When the gas-phase dissociation Ru(CO)(PMe3) → Ru(CO) + PMe3 is calculated with r²SCAN-D4//ωB97X-D3(BJ) (remark: not checked against measurements; a ground state's spin is unsure), the BDE at 0 K is 1.93 eV. When Ge-alloyed Mo(110), with a top-layer Ge fraction of 0.25 is calculated with GGA-PBEsol (remark: the added element's arrangement is assumed), the vacuum work function is 4.54 eV. When an H atom (neighbours Ga at 1.59 Å (which has 4 O), Ga at 2.12 Å (4 O), Ga at 2.14 Å (5 O); nearest O at 2.49 and 2.56 Å) at an O vacancy holding one H (charge 0; as H on metal; the missing O was bonded to 3 Ga; nearest metals Ga at 1.7 Å, Ga at 1.9 Å, Ga at 2.1 Å, Ga at 2.8 Å and Ga at 3.1 Å) in amorphous Ga2O3 is calculated with r²SCAN (remark: not checked against measurements; a learned potential made the glass; this form is never the stable one in HSE06), the one-third of the trace of the ¹H hyperfine tensor is 50.3 MHz, the ¹H A-tensor principal value (smallest by absolute value) is 45.5 MHz, the middle eigenvalue of the ¹H hyperfine matrix (ordered by magnitude) is 47.7 MHz and the ¹H A-tensor principal value (largest by absolute value) is 57.6 MHz. We ran r²SCAN+rVV10 on the ligand transfer F* + SiHCl(CH3)2 → Cl* + SiHF(CH3)2, which hands Cl to a top La atom (originally bonded to 9 F) on (0001) facet of LaF3 (1.33 nm² cell) and found that its q_Bader(La, reacting atom) at the TS is 2.38 e, its q_Bader(F, reacting atom) at the TS is -0.86 e, its q_Bader(Si, reacting atom) at the TS is 2.95 e and its q_Bader(Cl, reacting atom) at the TS is -0.76 e. We ran r²SCAN on HSE06 geometries on the point defect N_O in anatase (titanium(IV) oxide) (charge 0, spin 1/2, about C2v symmetry, nucleus: O with 3 Ti at 1.93 to 1.99 Å, 2.75 Å from the atom with the most spin, mean of 4 alike) (remark: this charge is never the stable one; in a test radical the isotropic part was over 25% off the all-electron value) and found that its ¹⁷O Fermi contact term is -12.3 MHz and its axial component of the ¹⁷O hyperfine tensor, (A∥ − A_iso)/2 is -6.51 MHz. When a CNH2 adsorbate on γ-phase TiAl(110) with Al termination is calculated with rev-vdW-DF2, the minimum adsorbate–surface C–Al distance is 2.09 Å, the minimum adsorbate–surface C–Ti distance is 2.09 Å, the minimum adsorbate–surface N–Al distance is 2.04 Å, the internal C-N bond length of the adsorbate is 1.48 Å and the internal N-H bond length of the adsorbate is 1.03 Å. When a gain peak (mostly the antisymmetric deformation of CH3 bonded to Si; the higher in wavenumber of 2 such) in the infrared difference spectrum (after less before, reacting groups only, field normal to the surface, 20 cm-1 line width) of the step O-H* + SiMe3Cl → O-SiMe3* + HCl on hydroxylated m-HfO2(-111) with 2.3 terminal and 2.3 bridging OH groups per nm² (1.3 nm² cell) is calculated with r²SCAN+rVV10 (remark: such values missed their lab check in r2SCAN+rVV10; the product may have lower forms), the band position (harmonic approximation) is 1483 cm^-1. When a H2 molecule at an interstitial site in amorphous InGaZnO with an In:Ga:Zn ratio of 3:2:1 (mean over sites beside voids, Fermi level at the conduction band minimum, against H2 gas) is calculated with DD-PBE0 (remark: a learned potential made the glass; not checked against measurements), the ΔE_f of undissociated H2 in the 0 charge state is 0.27 eV. We ran r²SCAN+rVV10 on an antiparallel HfS2 homobilayer switching from AbC AcB to AbC BaC stacking by interlayer sliding (at -2% biaxial strain, sites lettered from the bottom, anions in capitals) (remark: this method missed its lab check) and found that its domain wall width w_shear (FK model) is 5.06 nm. When ZrO2 in the polar orthorhombic Pca2_1 phase ((101) film at +3% biaxial strain) is calculated with r²SCAN+rVV10, the V/N_cation is 35.08 Å3, the mean displacement of the anions along the polar axis from the cubic fluorite positions is 0.238 Å and the mean in-plane stress (tensile positive) is 8.8 GPa. We ran r²SCAN on oxygen vacancy (V_O) close to the interface between amorphous SiO2 and amorphous InGaZnO4 (3.1 Å into the amorphous InGaZnO4 from interface 2, at a site bonded to 1 Ga + 1 In + 1 Zn) (remark: one site in one model; the glass itself may hold the carrier; not converged with the cell's size; a lower structure may be missing; the same calculation in HSE06 missed its lab check) and found that its Fermi level above the amorphous InGaZnO4 VBM at which charge states +2 and 0 have equal formation energy is 1.46 eV. When an O atom (bonded to 2 Ga and 1 Zn; to 2 Ga and 2 Zn without the defect; 2.24 Å from the defect) at an O vacancy (charge +2; the missing O was bonded to 2 Ga and 1 Zn; nearest metals Zn at 1.8 Å, Ga at 2.2 Å, Ga at 2.3 Å, Zn at 2.9 Å and Zn at 3.4 Å) in amorphous InGaZnO4 is calculated with LAK on r²SCAN geometries (remark: such values missed their lab check; a learned potential made the glass), the ¹⁷O quadrupolar coupling constant C_Q is 4.87 MHz. We ran DLPNO-CCSD(T)/CBS//B3LYP-D4 plus ωB97M-V/SMD solvation with no outer waters and a literature proton hydration energy on the aqueous equilibrium [Y(HO2)(H2O)6]²⁺ ⇌ [Y(HO2)(OH)(H2O)5]⁺ + H⁺ (ligand, in any protonation state: peroxide) (remark: the same calculation in ωB97M-V/SMD missed its lab check; the method's mean absolute error on like measurements is 4.4 log units) and found that its pKa (25 °C) is 10.1. When a Ru atom (bonded to 7 C, and to 2 Al and 2 Ru of the surface) of intact adsorbed Ru(EtCp)2 on clean (110) surface of RuAl (coverage 1.00 per nm²) is calculated with r²SCAN ΔSCF on r²SCAN+rVV10 geometries (remark: its lab check passed, but had no case like this; partly dissociated, with a bond stretched by over 18%; its calibration, in a metal, may not carry over; at best metastable, as a reacted form is lower; less sure for a transition metal in a compound), the Ru 3d5/2 core-level binding energy (CLBE, Fermi-level reference, aligned to one measured peak) is 279.68 eV. When an O atom (neighbours Ga at 1.92 Å (which has 4 O), Ga at 1.99 Å (4 O), In at 2.10 Å (5 O), Zn at 2.32 Å (4 O); 3.8 Å from the defect) at an O vacancy (charge +2; the missing O was bonded to 2 Ga and 1 Zn; nearest metals Zn at 1.9 Å, Ga at 2.2 Å, Zn at 2.5 Å, Zn at 2.6 Å and Ga at 2.9 Å) in amorphous InGaZnO_x (In/Ga/Zn molar ratio 1/1/2) is calculated with r²SCAN ΔSCF (remark: not checked against measurements; a learned potential made the glass; includes a lasting rearrangement of the glass; without the cell's charged background, about 0.2 eV higher per unit of positive charge), the XPS chemical shift ΔE_b of the O 1s level relative to its mean in the defect-free film is 1.07 eV. We ran LAK ΔSCF on r²SCAN geometries on a Zn atom (with a share of the trapped electrons; neighbours O at 1.95, 2.03 and 2.06 Å; nearest metal Ga at 2.42 Å; 1.85 Å from the defect) at an O vacancy (charge 0; the missing O was bonded to 1 In, 1 Ga and 2 Zn; nearest metals Ga at 1.8 Å, Zn at 1.9 Å, Zn at 2.4 Å, In at 2.5 Å and In at 3.4 Å) in amorphous In-Ga-Zn oxide (In:Ga:Zn = 3:1:2) (remark: not checked against measurements; a learned potential made the glass) and found that its XPS chemical shift ΔE_b of the Zn 2p level relative to its mean in the defect-free film is -0.06 eV.